* Ta2Nb in I4/mmm, neutral Ta vacancy, 27-atom cell, Nb-rich: HSE06 (remark: doubtful: it includes the strain energy of another functional's geometry) defect formation energy 3.18 eV
* Sn7Ge4Si in P3m1, neutral Si-on-Ge antisite (site 1 of 4), 36-atom cell, from the pure elements: optB88-vdW defect formation energy 0.35 eV
* Ga$_7$P$_2$As$_2$Sb$_3$ in Cm, neutral missing antimony atom (site 1 of 3), 42-atom supercell, elemental reference states: MACE-MPA-0 (machine-learned potential) defect formation energy 1.46 eV
* rock-salt ZrN in Fm-3m, neutral H interstitial, 32-atom cell, N-rich: LDA (remark: doubtful: it includes the strain energy of another functional's geometry) defect formation energy 1.01 eV
* FeNi14Si in P4/mmm, neutral Ni vacancy (site 1 of 5), 32-atom cell, from the pure elements: PBEsol defect formation energy 1.57 eV
* MgZn$_3$SSe$_3$ in Cm, neutral missing magnesium atom, 32-atom supercell, elemental reference states: PET-MAD-S 1.6 (machine-learned potential) defect formation energy 5.19 eV
* CaMg2PAs in P3m1, neutral Mg vacancy (next to 1 As and 3 P), 30-atom cell, from the pure elements: PBEsol defect formation energy 3.41 eV
* LuRh$_2$ Laves phase, neutral antisite lutetium on the rhodium sublattice, Lu-rich environment, 24 atoms per supercell: SevenNet-0 (machine-learned potential) defect formation energy -0.83 eV
* Rb$_2$NaAsF$_6$ in Fm$\bar{3}$m, neutral antisite sodium on the rubidium sublattice, 40-atom supercell, elemental reference states: MACE-MPA-0+D3(BJ) (machine-learned potential) defect formation energy 0.69 eV
* Ga6Al2NP7 in Pm, neutral H interstitial, 32-atom cell, from the pure elements: SevenNet-l3i5 (machine-learned potential) defect formation energy -0.56 eV
* PbCdZn6Se8 in P-42m, neutral Zn vacancy (site 2 of 3), 32-atom cell, from the pure elements: HSE06 (remark: doubtful: it includes the strain energy of another functional's geometry) defect formation energy 2.20 eV
* Ca$_2$Rh$_3$AgO$_8$ in R3m, neutral missing oxygen atom (next to 1 Ca, 3 O and 3 Rh), 56-atom supercell, elemental reference states: r2SCAN defect formation energy 3.36 eV
* Cd$_2$Hg$_2$SSe$_3$ in Pm, neutral missing mercury atom (next to 4 Se), 32-atom supercell, elemental reference states: r2SCAN+SOC (remark: doubtful: it includes the strain energy of another functional's geometry) defect formation energy 2.46 eV
* InGaF$_6$ in P$\bar{3}$1c, neutral antisite indium on the gallium sublattice, 48-atom supercell, elemental reference states: r2SCAN defect formation energy 0.59 eV
* In$_2$PSb in P3m1, neutral missing indium atom (site 5 of 6), 36-atom supercell, elemental reference states: AM05 (remark: doubtful: it includes the strain energy of another functional's geometry) defect formation energy 1.48 eV
* YAuSi in Pnma, neutral antisite silicon on the gold sublattice, 24-atom supercell, elemental reference states: HSE06 (remark: doubtful: it includes the strain energy of another functional's geometry) defect formation energy 1.09 eV